DFT results

Crystal  Space group  Case  Theory  Remark  Result
tetragonal WSi<sub>2</sub>  I4/mmm  Li-on-W substitution (Li<sub>W</sub>)  r2SCAN meta-GGA  not checked against measurements; may not be converged with the cell's size  solution energy of Li relative to bulk Li and bulk W 2.34 eV
TaN  P-6m2  C trapped at a vacancy of Ta, C next to 1 N, host N displaced off the lattice sites, including the vacancy's formation, C taken from CH4 with release of H2, removed Ta referred to the pure element  r2SCAN meta-GGA  not checked against measurements  dissolution energy neglecting zero-point vibrations 8.02 eV; solution energy E<sub>sol</sub> including zero-point energy 7.49 eV
an extra Li atom in amorphous SiOₓ with x = 1.75  -  charge +1, Fermi level at mid-gap, mean over cells' lowest sites  DD-PBE0 on r2SCAN geometries  not checked against measurements; the glass is a bond-switching model  solution energy relative to an isolated Li atom -2.77 eV
TiAl3  I4/mmm  Pt on Al's site, the lowest of the inequivalent sites  RPBE on r2SCAN geometries  not checked against measurements  solution energy of Pt relative to bulk Pt and bulk Al -0.84 eV
Na interstitial in a-W<sub>2</sub>N  -  largest interstitial voids as initial sites, relaxed, arithmetic mean over sites  r2SCAN meta-GGA  not checked against measurements; a learned potential made the glass  E<sub>sol</sub> vs. bulk Na 0.70 eV
tetragonal TiTaN<sub>2</sub>  I4<sub>1</sub>/amd  Al at an interstitial site (Al<sub>i</sub>), ordered alloy  RPBE on r2SCAN geometries  not checked against measurements  impurity formation energy of Al with μ_Al = E<sub>bulk</sub>(Al) 7.65 eV
cubic CoSi<sub>2</sub>  Fm-3m  Ti-on-Si substitution (Ti<sub>Si</sub>)  optB86b-vdW on r2SCAN geometries  not checked against measurements  solution energy of Ti relative to bulk Ti and bulk Si -0.25 eV
cubic Co  Fm-3m  vacancy-trapped boron, ferromagnetic, B next to 12 Co, including the vacancy's formation, B taken from α-rhombohedral B  RPBE  not checked against measurements  dissolution energy neglecting zero-point vibrations 1.05 eV
a-Si<sub>4</sub>O<sub>5</sub>N<sub>2</sub>  -  one HF molecule, energetically preferred site in one glass model, centered 2.52 Å from the nearest atom of the unperturbed network, closest approach H–O at 1.62 Å  PBE0-D3(BJ) on r2SCAN+rVV10 geometries  not checked against measurements; a learned potential made the glass; for the intact gas, which may also react with the glass  gas insertion energy E<sub>ins</sub> (w.r.t. the free gas, negative for binding) -0.57 eV
orthorhombic TiSi<sub>2</sub>  Fddd  Co-on-Ti substitution (Co<sub>Ti</sub>), element-rich limits at μ<sub>i</sub> = μ<sub>i</sub>(pure element) or where a vacancy formation energy reaches zero, other compounds neglected  RPBE on r2SCAN geometries  not checked against measurements  solution energy of Co under Ti-rich conditions, relative to bulk Co 1.70 eV; solution energy of Co under Si-rich conditions, relative to bulk Co 0.15 eV
an extra Ti atom in amorphous Ta50N32O18  -  relaxed from the largest voids, mean over sites  r2SCAN meta-GGA  not checked against measurements; a learned potential made the glass; the glass settled further at some sites  E<sub>sol</sub> vs. bulk Ti -1.46 eV
low-density a-SiO<sub>2</sub>  -  one triplet O2 molecule, lowest-energy site in one cell, centered 3.15 Å from the nearest atom of the pristine glass, shortest O–O contact 3.11 Å  r2SCAN+rVV10  not checked against measurements; the glass is a bond-switching model; the search can miss sites where the gas takes an electron or reacts  gas insertion energy E<sub>ins</sub> (w.r.t. the free gas, negative for binding) -0.29 eV; zero-point energy correction to the solution energy 0.02 eV
extra Bi atom in organosilicate glass (SiCOH) whose bridges are one-quarter CH<sub>2</sub>  -  charge q = +1, E<sub>F</sub> − E<sub>VBM</sub> = E<sub>g</sub>/2, mean of the per-cell minimum-energy sites  PBEsol on r2SCAN geometries  not checked against measurements; the glass is a bond-switching model  E<sub>sol</sub> vs. bulk Bi 3.12 eV; solution energy relative to an isolated Bi atom 0.22 eV
amorphous SiOₓ with x = 1.5 (modelled as Si44O66)  -  one H2O molecule, at one cell's lowest site, centred 2.78 Å from the nearest atom of the undisturbed glass, closest contact H to O 2.02 Å  PBE0-D3(BJ) on r2SCAN+rVV10 geometries  not checked against measurements; the glass is a bond-switching model  gas insertion energy E<sub>ins</sub> (w.r.t. the free gas, negative for binding) -0.54 eV
hexagonal TaSi<sub>2</sub>  P6<sub>2</sub>22  Ti-on-Si substitution (Ti<sub>Si</sub>), element-rich limits at μ<sub>i</sub> = μ<sub>i</sub>(pure element) or where a vacancy formation energy reaches zero, other compounds neglected  PBEsol on r2SCAN geometries  not checked against measurements  solution energy of Ti under Ta-rich conditions, relative to bulk Ti 0.23 eV; solution energy of Ti under Si-rich conditions, relative to bulk Ti 1.10 eV
an extra Mo atom in amorphous HfAl2O5  -  charge +1, Fermi level at mid-gap, mean over cells' lowest sites  HSE06 on r2SCAN geometries  not checked against measurements; a learned potential made the glass; charge or spin leaves the guest in some cells; the glass settled further in some cells  solution energy relative to an isolated Mo atom -2.14 eV
cubic Mo<sub>3</sub>Al  Pm-3n  one Cl atom captured by the Mo monovacancy, Cl coordination: 3 Al + 6 Mo, incl. E<sub>f</sub> of the Mo vacancy, μ_Cl from Cl<sub>2</sub>(g), μ_Mo from elemental Mo  RPBE on rescaled r2SCAN geometries  not checked against measurements  dissolution energy neglecting zero-point vibrations 4.01 eV; ZPE-corrected solution energy (ZPE from r2SCAN) 4.03 eV
Mo2N  I41/amd  Cu on N's site, rich limits set by the pure elements or spontaneous vacancies, ignoring other compounds  r2SCAN meta-GGA  not checked against measurements; the host's order may not be its lowest; the perfect host can distort, which makes this less sure  solution energy of Cu under Mo-rich conditions, relative to bulk Cu 4.23 eV; solution energy of Cu under N-rich conditions, relative to bulk Cu 4.27 eV
a-Nb<sub>2</sub>O<sub>5</sub>  -  one Ar atom, energetically preferred site in one glass model, centered 2.98 Å from the nearest atom of the unperturbed network, closest approach Ar–O at 3.15 Å  r2SCAN on r2SCAN+rVV10 geometries  not checked against measurements; a learned potential made the glass; bonds of the glass change  gas insertion energy E<sub>ins</sub> (w.r.t. the free gas, negative for binding) -0.04 eV
ZrN  Fm-3m  interstitial Ni  RPBE on r2SCAN geometries  not checked against measurements  impurity formation energy of Ni with μ_Ni = E<sub>bulk</sub>(Ni) 5.71 eV
an extra La atom in hydrogenated amorphous silicon, with 10% H  -  charge +3, Fermi level at mid-gap, mean over cells' lowest sites  r2SCAN meta-GGA  not checked against measurements; a learned potential made the glass; the glass settled further in some cells  E<sub>sol</sub> vs. bulk La -0.92 eV; solution energy relative to an isolated La atom -4.85 eV
interstitial Ru in 42% H a-SiC:H  -  charge q = +1, E<sub>F</sub> − E<sub>VBM</sub> = E<sub>g</sub>/2, mean of the per-cell minimum-energy sites  r2SCAN meta-GGA  not checked against measurements; the glass is a bond-switching model  E<sub>sol</sub> vs. bulk Ru 2.47 eV; solution energy relative to an isolated Ru atom -3.81 eV
cubic Ni<sub>3</sub>Al  Pm-3m  Cl at an interstitial site (Cl<sub>i</sub>), most stable configuration, Cl chemical potential from HCl (reactant) and H<sub>2</sub> (product)  RPBE on rescaled r2SCAN geometries  not checked against measurements; run without spin, though r2SCAN would give the crystal moments; the small cell strains the interstitial, raising its energy  dissolution energy neglecting zero-point vibrations 5.05 eV; ZPE-corrected solution energy (ZPE from r2SCAN) 5.07 eV
cubic Ta  Im-3m  O at an interstitial site (O<sub>i</sub>), energetically preferred site, O with 6 neighboring Ta, referenced to O<sub>2</sub> gas  PBEsol on rescaled r2SCAN geometries  the same calculation in r2SCAN missed its lab check on heats of solution  dissolution energy neglecting zero-point vibrations -3.80 eV; ZPE-corrected solution energy (ZPE from r2SCAN) -3.77 eV
cubic NiAl  Pm-3m  W-on-Al substitution (W<sub>Al</sub>), element-rich limits at μ<sub>i</sub> = μ<sub>i</sub>(pure element) or where a vacancy formation energy reaches zero, other compounds neglected  RPBE on r2SCAN geometries  not checked against measurements  solution energy of W under Ni-rich conditions, relative to bulk W 0.97 eV; solution energy of W under Al-rich conditions, relative to bulk W 2.01 eV
TiSi  Pnma  interstitial B, most stable site, B next to 2 Si and 4 Ti, B taken from B2H6 with release of H2  r2SCAN meta-GGA  not checked against measurements  dissolution energy neglecting zero-point vibrations 1.54 eV; solution energy E<sub>sol</sub> including zero-point energy 1.22 eV
tetragonal Ti<sub>2</sub>N  P4<sub>2</sub>/mnm  Mn at an interstitial site (Mn<sub>i</sub>)  r2SCAN meta-GGA  not checked against measurements  impurity formation energy of Mn with μ_Mn = E<sub>bulk</sub>(Mn) 4.22 eV
cubic HfN  Fm-3m  Pt-on-N substitution (Pt<sub>N</sub>), element-rich limits at μ<sub>i</sub> = μ<sub>i</sub>(pure element) or where a vacancy formation energy reaches zero, other compounds neglected  RPBE on r2SCAN geometries  not checked against measurements  solution energy of Pt under Hf-rich conditions, relative to bulk Pt 2.75 eV; solution energy of Pt under N-rich conditions, relative to bulk Pt 3.52 eV
a-Si<sub>2</sub>N<sub>2</sub>O  -  one Ne atom, energetically preferred site in one glass model, centered 2.56 Å from the nearest atom of the unperturbed network, closest approach Ne–O at 2.62 Å  r2SCAN on r2SCAN+rVV10 geometries  not checked against measurements; a learned potential made the glass  gas insertion energy E<sub>ins</sub> (w.r.t. the free gas, negative for binding) 0.09 eV
a-SiN:H ([H] = 20 at.%, cell composition Si<sub>44</sub>N<sub>62</sub>H<sub>26</sub>)  -  one NH3 molecule, energetically preferred site in one glass model, centered 2.23 Å from the nearest atom of the unperturbed network, closest approach N–H at 2.13 Å  PBE0-D3(BJ) on r2SCAN+rVV10 geometries  not checked against measurements; the glass is a bond-switching model; for the intact gas, which may also react with the glass  gas insertion energy E<sub>ins</sub> (w.r.t. the free gas, negative for binding) -0.83 eV
Cu interstitial in a-TeO<sub>2</sub>  -  charge q = +2, E<sub>F</sub> − E<sub>VBM</sub> = E<sub>g</sub>/2, mean of the per-cell minimum-energy sites  r2SCAN+rVV10 on r2SCAN geometries  not checked against measurements; a learned potential made the glass  E<sub>sol</sub> vs. bulk Cu 0.61 eV; solution energy relative to an isolated Cu atom -3.53 eV
Ru interstitial in a-MgSiO<sub>3</sub>  -  charge q = +2, E<sub>F</sub> − E<sub>VBM</sub> = E<sub>g</sub>/2, mean of the per-cell minimum-energy sites  r2SCAN+rVV10 on r2SCAN geometries  not checked against measurements; a learned potential made the glass; the glass settled further in some cells  E<sub>sol</sub> vs. bulk Ru 4.03 eV; solution energy relative to an isolated Ru atom -2.64 eV